| compound | space group | case | method | remark | result |
|---|---|---|---|---|---|
| YTi₃Al₈ | R3m | - | SOGGA | - | density of states within about 0.4 eV of the Fermi energy 0.511 states/eV per atom |
| MgCu₂VTe₄ | I4̄2m | - | PET-OMat-S (machine-learned potential) | - | stiffness matrix element C44 14.10 GPa; ν (Hill average) 0.385; longitudinal wave speed cL in a polycrystal 3.466 km s⁻¹; transverse elastic wave velocity in the polycrystal 1.498 km s⁻¹; elastic-constant Debye temperature TD 164.8 K |
| strontium superoxide | C2/c | - | DFT-PBEsol | - | transverse elastic wave velocity in the polycrystal 2.322 km s⁻¹; elastic-constant Debye temperature TD 338.2 K |
| IrCoGeSi | Pmn2₁ | same cell size and shape as IrPdGeSi | optB86b-vdW | - | density of states within about 0.2 eV of the Fermi energy 0.771 states/eV per atom |
| Mg3CdZn4Te8 | P3m1 | - | PET-OMAD-S (machine-learned potential) | - | volume 31 Å^3/atom |
| ZrMo₃CN₃ | P3m1 | - | DFT-PBEsol | - | enthalpy of formation -0.7 eV atom⁻¹ |
| Cs₂SrZn₂S₄ | C2/m | - | optB86b-vdW | doubtful: it includes the strain energy of another functional's geometry | enthalpy of formation -1.4 eV atom⁻¹ |
| Cs2RbWBr6 | Fm-3m | - | AM05 | doubtful: it includes the strain energy of another functional's geometry | enthalpy of formation -1.1 eV atom⁻¹ |
| BePbZn₂S₄ | I4̄2m | - | DFT-HSE06 | - | volume 21 Å^3/atom |
| Ta₃Te₄ | P6₃/m | - | r²SCAN+SOC | - | volume 26 Å^3/atom |
| Ba₂TiSnO₆ | Fm3̄m | - | DFT-PBEsol | - | volume 13 Å^3/atom |
| Sc₂InN₃ | P3̄m1 | +1% [0001] uniaxial strain, lateral dimensions fixed | evGW0@PBEsol | - | theoretical E_gap 2.2 eV |
| RhCu₂Al | P4mm | - | optB88-vdW | - | volume 13 Å^3/atom |
| Na₄GaICl₄ | C2/m | - | DFT-PBEsol | - | volume 25 Å^3/atom |
| Ge₃C | R3m | -2.25% strain applied along the [112̄0] axis | DFT-r2SCAN | - | volume 17 Å^3/atom |
| In₂ZrTi | P4mm | - | DFT-PBEsol | - | volume 21 Å^3/atom |
| Ag₂AuAsSe₄ | I4̄ | - | r²SCAN+D3(BJ) | - | density of states within about 0.2 eV of the Fermi energy 0.067 states/eV per atom |
| Sc₂GaAlN₄ | C2/m | external pressure of 4 GPa | DFT-r2SCAN | - | cell length a 9.984 Å; lattice parameter b 3.062 Å; unit-cell edge length c 5.305 Å; density ρ 5.049 g/cc; average nearest-neighbor distance 2.115 Å; distance from gallium to the closest atom in its first coordination shell 2.132 Å |
| Ba3Ti2O7 | Fmm2 | -0.75% uniaxial strain along [010] | r²SCAN+D3(BJ)+SOC | - | volume 14 Å^3/atom |
| Ca2Au3 | P-3m1 | - | HISS | - | theoretical E_gap 0.0 eV |
| LaYGaZn | F4̄3m | - | HSE12 | - | compression modulus 59 GPa |
| Ni₂CuIn | Pmmm | - | DFT (LDA) | - | enthalpy of formation -0.1 eV atom⁻¹ |
| chalcopyrite GaAlN₂ | - | biaxial ε∥ = -1.5%, (001) plane | DFT-r2SCAN | without LO-TO splitting | highest phonon wavenumber at q = 0 (without LO–TO splitting) 745 1/cm |
| SrPbCl₂I₂ | P1̄ | - | vdW-DF-C09 | - | volume 34 Å^3/atom |
| In₂Ga₂N₃As | Cm | - | OFR2 | doubtful: it includes the strain energy of another functional's geometry | enthalpy of formation -0.2 eV atom⁻¹ |
| eta-AuSn₄ | Ccce | +1.5% strain applied along the [100] axis | MACE-MPA-0 (machine-learned potential) | without LO-TO splitting | highest phonon wavenumber at q = 0 (without LO–TO splitting) 122 1/cm |
| NaScSe₂ | R3̄m | - | PET-OMAD-S (machine-learned potential) | - | enthalpy of formation -1.6 eV atom⁻¹ |
| TaCoGe | P4/nmm | -0.75% uniaxial strain along [001] | DFT-r2SCAN | - | volume 14 Å^3/atom |
| rubidium hexafluorotantalate(V) | Fm3̄m | +1% strain applied along the [111] axis | DFT-r2SCAN | - | theoretical lowest direct bandgap 7.280 eV |
| herzenbergite (tin(II) sulfide) | - | - | DFT-PBEsol | - | lowest optical phonon frequency at Γ (imaginary shown as negative) 37.91 1/cm |
| Ti₃Mo | P4/nmm | - | EAM (force field) | - | volume 17 Å^3/atom |
| tantalum(V) oxide | C2/m | external pressure of 6 GPa | DFT-r2SCAN | without LO-TO splitting | highest phonon wavenumber at q = 0 (without LO–TO splitting) 1013 1/cm |